- amorphous InGaZnO<sub>4</sub> (a-InGaZnO<sub>4</sub>), O atom (bonded to 3 In and 1 Ga; 3.07 Å from the defect) at interstitial H (charge -1; as H on metal; nearest metals In at 1.8 Å, In at 1.8 Å, Ga at 2.7 Å, Ga at 3.1 Å and In at 3.2 Å): r2SCAN meta-GGA (remark: such values missed their lab check; a learned potential made the glass; usually not the lowest form at this charge) ¹⁷O QCC (C_Q) 1.69 MHz, quadrupolar asymmetry 0.80